Formula	Space group	System	Functional	Remark	Result
theta-alumina	-	As interstitial, in the lowest-energy configuration along its migration path	DFT-HSE06	a rival form or path lies close; not checked against measurements	relaxation volume in charge state -1 with the Fermi level at the valence band maximum 27.4 Å³; trace of the relaxation volume tensor for q = -1, E_F at the CBM 20.1 Å³
diamond cubic Si	Fd-3m	Ta on Si's site, in its lowest form at each charge	DFT-HSE06	-	relaxation volume in charge state +1 with the Fermi level at the valence band maximum 0.8 Å³; trace of the relaxation volume tensor for q = +1, E_F at the CBM -2.0 Å³; ∂E^f/∂ε_biax, (001) plane, tensile ε > 0, q = +1, E_F = VBM -6 meV/%; rate of change of the formation energy with uniaxial-stress tensile strain along [110], q = +1, Fermi energy at the valence band edge, lowest value over orientations -63 meV/%; maximum strain derivative of the defect formation energy over orientations, uniaxial tension along [110], charge state +1, Fermi level at the VBM 57 meV/%
Rh2Si	Pnma	interstitial C	DFT-r2SCAN	-	relaxation volume V_rel calculated with a supercell of 192 lattice sites 10.1 Å³; distance from the point-defect atom to the closest silicon atom 1.87 angstrom; Bader charge on the C point-defect atom -1.16 e
Pd2Si (palladium silicide)	P-62m, hexagonal	N bound to the Pd vacancy, lowest-energy Pd site, N coordinated to 2 Si	DFT-r2SCAN	rough, from a coarse k-mesh	relaxation volume ΔV_rel 4.4 Å³